LDA run on Ge₅SSe₂Te₂ [#1], Cm order with 40% unlike pairs (remark: doubtful: it includes the strain energy of another functional's geometry) finished: relative energy taking the Cm atomic ordering with 0% unlike-species pairs as zero = 3.254 meV atom⁻¹